orthorhombic Sc4GeSiC [Cmcm, orthorhombic] | HSE06 hybrid DFT | calculated band gap: 0.00 eV
monoclinic K3GaTe3 [P21/c, monoclinic] | HSE06 hybrid DFT | calculated band gap: 2.33 eV